Computed values

With r2SCAN ΔSCF on r2SCAN+rVV10 geometries, we obtain for a C atom (bonded to 3 H and C; one of 2 alike) of intact adsorbed AlMe2(OiPr) on α-quartz SiO2(0001) with 9.7 geminal silanols per nm² (coverage 0.70 per nm²) (remark: not checked against measurements) a C 1s XPS chemical shift vs. C bonded to 3 H and one C in gaseous Me2Al(OiPr) of -0.47 eV, an initial-state part of the C 1s shift (relative to C bonded to 3 H and C in gaseous AlMe2(OiPr)) of 0.21 eV and a final-state (screening) part of the C 1s shift (relative to C bonded to 3 H and C in gaseous AlMe2(OiPr)) of -0.68 eV.

With r2SCAN ΔSCF on r2SCAN+rVV10 geometries, we obtain for a C atom (bonded to 3 C and Ru; one of 2 alike) of intact adsorbed tricarbonyl(2,3-dimethylbutadiene)ruthenium on bare Ru(0001) (coverage 0.99 per nm²) (remark: not checked against measurements; at best metastable, as a reacted form is lower; a charge-transfer final state, so the main line may lie higher) a core-level C 1s binding-energy shift (relative to C bonded to 3 C and Ru in gaseous Ru(dmbd)(CO)3, after adding the adsorbate-free surface's work function) of -1.17 eV and a final-state (screening) part of the C 1s shift (relative to C bonded to 3 C and Ru in gaseous Ru(dmbd)(CO)3, after adding the adsorbate-free surface's work function) of -1.91 eV.